Computed values

1. amorphous In-Zn oxide (In:Zn = 2:1), In atom (bonded to 6 O; 3.30 Å from the defect) at interstitial H (charge +1; as a hydroxyl; nearest metals In at 2.6 Å, In at 2.7 Å, In at 2.7 Å, Zn at 2.8 Å and In at 2.9 Å): LAK on r2SCAN geometries (remark: such values missed their lab check, which had only other elements; a learned potential made the glass; includes a lasting rearrangement of the glass) ¹¹⁵In quadrupole coupling C_Q (eQV_zz/h) 180 MHz
2. amorphous InZnO_x (In/Zn = 5/1), In atom (bonded to 5 O; 3.68 Å from the defect) at an O vacancy (charge +2; the missing O was bonded to 4 In; nearest metals In at 2.3 Å, In at 2.7 Å, In at 2.7 Å, In at 2.8 Å and In at 3.4 Å): LAK on r2SCAN geometries (remark: such values missed their lab check, which had only other elements; a learned potential made the glass) ¹¹⁵In quadrupole coupling C_Q (eQV_zz/h) -262 MHz
3. amorphous In-Ga oxide (In:Ga = 1:2), In atom (bonded to 6 O at 2.05 to 2.28 Å), defect-free, quenched sample 7: r2SCAN with semicore states (remark: such values missed their lab check, which had only other elements; a learned potential made the glass) ¹¹⁵In quadrupole coupling C_Q (eQV_zz/h) -233 MHz
4. amorphous InZnO_x (In/Zn = 1/5), In atom (bonded to 6 O at 2.06 to 2.55 Å), defect-free, quenched sample 3: r2SCAN with semicore states (remark: such values missed their lab check, which had only other elements; a learned potential made the glass) ¹¹⁵In quadrupole coupling C_Q (eQV_zz/h) 192 MHz
5. non-crystalline In–Ga–Zn oxide with [In]:[Ga]:[Zn] = 1:1:4, In atom (bonded to 4 O at 2.03 to 2.10 Å), defect-free, quenched sample 5: r2SCAN with semicore states (remark: such values missed their lab check, which had only other elements; a learned potential made the glass) ¹¹⁵In quadrupole coupling C_Q (eQV_zz/h) -200 MHz
6. amorphous InZnO_x (In/Zn = 1/2), In atom (bonded to 6 O; 2.87 Å from the defect) at interstitial H (charge -1; as H on metal; nearest metals In at 1.8 Å, Zn at 1.9 Å, Zn at 2.1 Å, In at 2.9 Å and In at 2.9 Å): LAK on r2SCAN geometries (remark: such values missed their lab check, which had only other elements; a learned potential made the glass; usually not the lowest form at this charge; the sign means little, as η is near 1) ¹¹⁵In quadrupole coupling C_Q (eQV_zz/h) 100 MHz
7. amorphous InGaO_x (In/Ga = 3/1), In atom (bonded to 6 O at 2.06 to 2.35 Å), defect-free, quenched sample 7: r2SCAN with semicore states (remark: such values missed their lab check, which had only other elements; a learned potential made the glass) ¹¹⁵In quadrupole coupling C_Q (eQV_zz/h) 140 MHz
8. amorphous In2O3, In atom (with a share of the trapped electrons; neighbours O at 2.12, 2.17 and 2.19 Å; nearest metal In at 3.19 Å; 2.94 Å from the defect) at interstitial H (charge -1; as a hydroxyl; nearest metals In at 2.6 Å, In at 2.7 Å, In at 2.7 Å, In at 2.9 Å and In at 3.5 Å): LAK on r2SCAN geometries (remark: such values missed their lab check, which had only other elements; a learned potential made the glass; it may ionize in a larger cell; metals trap two of the electrons, and in HSE06 such forms are almost never as stable as charge +1; includes a lasting rearrangement of the glass) ¹¹⁵In quadrupole coupling C_Q (eQV_zz/h) 251 MHz, electric field gradient asymmetry parameter 0.18
9. non-crystalline In–Ga–Zn oxide with [In]:[Ga]:[Zn] = 2:1:3, In atom (with a share of the trapped electrons; neighbours O at 2.12, 2.18 and 2.23 Å; nearest metal In at 3.05 Å; 3.04 Å from the defect) at an O vacancy holding one H (charge -1; as H on metal; the missing O was bonded to 2 In and 2 Zn; nearest metals Zn at 1.8 Å, Zn at 1.9 Å, In at 2.4 Å, In at 3.1 Å and Zn at 3.5 Å): r2SCAN (remark: such values missed their lab check, which had only other elements; a learned potential made the glass; the structure isn't a minimum in HSE06; it may ionize in a larger cell; metals trap two of the electrons, and in HSE06 such forms are almost never as stable as charge +1) ¹¹⁵In quadrupole coupling C_Q (eQV_zz/h) 323 MHz, electric field gradient asymmetry parameter 0.34
10. non-crystalline In–Ga–Zn oxide with [In]:[Ga]:[Zn] = 3:2:1, In atom (bonded to 5 O; 3.09 Å from the defect) at an O vacancy (charge +2; the missing O was bonded to 1 In, 1 Ga and 1 Zn; nearest metals Ga at 2.2 Å, In at 2.5 Å, Zn at 2.6 Å, In at 3.1 Å and Ga at 3.5 Å): HSE06 on r2SCAN geometries (remark: such values missed their lab check, which had only other elements; a learned potential made the glass) ¹¹⁵In quadrupole coupling C_Q (eQV_zz/h) -328 MHz
11. amorphous In-Ga-Zn oxide (In:Ga:Zn = 2:3:1), In atom (with a share of the trapped electrons; neighbours O at 2.10, 2.13 and 2.16 Å; nearest metal Ga at 2.65 Å; 1.34 Å from the defect) at an O vacancy (charge 0; the missing O was bonded to 1 In and 2 Ga; nearest metals In at 1.3 Å, Ga at 1.8 Å, Ga at 2.4 Å, In at 3.3 Å and Zn at 3.5 Å): HSE06 on r2SCAN geometries (remark: such values missed their lab check, which had only other elements; a learned potential made the glass; the sign means little, as η is near 1) ¹¹⁵In quadrupole coupling C_Q (eQV_zz/h) -302 MHz, electric field gradient asymmetry parameter 0.94
12. amorphous In-Ga-Zn oxide (In:Ga:Zn = 10:1:1), In atom (bonded to 6 O at 2.06 to 2.29 Å) (the lower in coupling of 2 such), defect-free, quenched sample 5: r2SCAN with semicore states (remark: such values missed their lab check, which had only other elements; a learned potential made the glass) ¹¹⁵In quadrupole coupling C_Q (eQV_zz/h) -208 MHz
13. amorphous InGaZnO4 of low density (5.53 g/cm³), In atom (bonded to 6 O; 2.71 Å from the defect) at interstitial H (charge +1; as a hydroxyl; nearest metals In at 2.7 Å, In at 2.8 Å, In at 3.0 Å, Ga at 3.2 Å and Ga at 3.3 Å): LAK on r2SCAN geometries (remark: such values missed their lab check, which had only other elements; a learned potential made the glass; includes a lasting rearrangement of the glass; the sign means little, as η is near 1) ¹¹⁵In quadrupole coupling C_Q (eQV_zz/h) -199 MHz
14. non-crystalline In–Ga–Zn oxide with [In]:[Ga]:[Zn] = 2:1:1, In atom (neighbours O at 2.06, 2.08, 2.12, 2.12 and 2.39 Å; nearest metal In at 3.10 Å; 2.15 Å from the defect) at an O vacancy (charge +2; the missing O was bonded to 3 In and 1 Ga; nearest metals In at 2.2 Å, In at 2.3 Å, Ga at 2.4 Å, In at 2.5 Å and In at 3.3 Å): LAK on r2SCAN geometries (remark: such values missed their lab check, which had only other elements; a learned potential made the glass; the sign means little, as η is near 1) ¹¹⁵In quadrupole coupling C_Q (eQV_zz/h) 204 MHz, electric field gradient asymmetry parameter 0.97
15. amorphous InGaO_x (In/Ga = 2/1), In atom (bonded to 6 O; 3.84 Å from the defect) at an O vacancy (charge 0; the missing O was bonded to 2 In and 1 Ga; nearest metals Ga at 1.6 Å, In at 1.9 Å, In at 2.6 Å, Ga at 3.1 Å and In at 3.6 Å): HSE06 on r2SCAN geometries (remark: such values missed their lab check, which had only other elements; a learned potential made the glass) ¹¹⁵In quadrupole coupling C_Q (eQV_zz/h) -251 MHz
16. non-crystalline In–Ga–Zn oxide with [In]:[Ga]:[Zn] = 5:1:6, In atom (bonded to 5 O; 2.04 Å from the defect) at an O vacancy with one H 2.7 Å away (charge -1; as H on metal; the missing O was bonded to 1 In and 3 Zn; the metals nearest to the vacant site are Zn at 1.6 Å, Zn at 1.8 Å, In at 2.0 Å, Zn at 2.2 Å and Zn at 3.1 Å): LAK on r2SCAN geometries (remark: such values missed their lab check, which had only other elements; a learned potential made the glass; it may ionize in a larger cell; metals trap two of the electrons, and in HSE06 such forms are almost never as stable as charge +1) ¹¹⁵In quadrupole coupling C_Q (eQV_zz/h) 251 MHz
17. non-crystalline In–Ga–Zn oxide with [In]:[Ga]:[Zn] = 2:1:2, In atom (bonded to 6 O; 2.65 Å from the defect) at interstitial H (charge +1; as a hydroxyl; nearest metals Zn at 2.5 Å, Zn at 2.5 Å, Ga at 2.5 Å, In at 2.7 Å and In at 3.2 Å): LAK on r2SCAN geometries (remark: such values missed their lab check, which had only other elements; a learned potential made the glass) ¹¹⁵In quadrupole coupling C_Q (eQV_zz/h) -129 MHz
18. amorphous InGaO_x (In/Ga = 1/5), In atom (bonded to 5 O at 2.05 to 2.19 Å), defect-free, quenched sample 5: LAK on r2SCAN geometries (remark: such values missed their lab check, which had only other elements; a learned potential made the glass) ¹¹⁵In quadrupole coupling C_Q (eQV_zz/h) 135 MHz
19. amorphous In-Ga-Zn oxide (In:Ga:Zn = 4:2:3), In atom (bonded to 4 O and 1 H; to 4 O without the defect; 2.03 Å from the defect) at an O vacancy holding one H (charge -1; as H on metal; the missing O was bonded to 2 In and 2 Zn; nearest metals In at 1.7 Å, In at 2.1 Å, Zn at 2.3 Å, Zn at 2.3 Å and In at 3.2 Å): HSE06 on r2SCAN geometries (remark: such values missed their lab check, which had only other elements; a learned potential made the glass; metals trap two of the electrons, and in HSE06 such forms are almost never as stable as charge +1) ¹¹⁵In quadrupole coupling C_Q (eQV_zz/h) -365 MHz
20. amorphous InGaO_x (In/Ga = 1/1), In atom (neighbours O at 2.09, 2.11, 2.25 and 2.35 Å; H at 1.73 Å; nearest metal In at 3.15 Å; 1.73 Å from the defect) at an O vacancy with one H 2.5 Å away (charge -1; as H on metal; the missing O was bonded to 3 In; the metals nearest to the vacant site are In at 1.6 Å, In at 1.9 Å, In at 2.2 Å, Ga at 3.2 Å and In at 3.5 Å): HSE06 on r2SCAN geometries (remark: such values missed their lab check, which had only other elements; a learned potential made the glass; metals trap two of the electrons, and in HSE06 such forms are almost never as stable as charge +1) ¹¹⁵In quadrupole coupling C_Q (eQV_zz/h) -463 MHz, electric field gradient asymmetry parameter 0.59
21. amorphous In-Ga-Zn oxide (In:Ga:Zn = 1:2:1), In atom (bonded to 5 O; 3.28 Å from the defect) at an O vacancy (charge 0; the missing O was bonded to 1 In and 2 Ga; nearest metals Ga at 1.4 Å, Ga at 1.5 Å, In at 3.3 Å, In at 3.4 Å and Ga at 3.5 Å): LAK on r2SCAN geometries (remark: such values missed their lab check, which had only other elements; a learned potential made the glass; includes a lasting rearrangement of the glass) ¹¹⁵In quadrupole coupling C_Q (eQV_zz/h) 240 MHz